DFT results

orthorhombic MnTlCl$_3$ in Pnma, (001) surface plane, thickness t = 21.7 Å
functional: r2SCAN+rVV10
electron affinity χ: 3.3 eV

rhombohedral RuNb$_3$Zr in R3m
functional: r2SCAN
density of states N(E) averaged over approximately E$_F$ ± 0.4 eV: 0.835 states/eV per atom
ΔE$_{mix}$ vs. R$\bar{3}$m Zr$_4$Ru and R$\bar{3}$m Nb$_4$Ru: 79.67 meV/atom

rhombohedral Ga$_4$InPAs$_4$ in R3m
functional: HSE06
theoretical band gap E$_g$: 0.9 eV

monoclinic Cu$_2$AuPd$_2$ in C2/m, (001) surface plane, thickness t = 8.6 Å
functional: r2SCAN
theoretical band gap E$_g$: 0.0 eV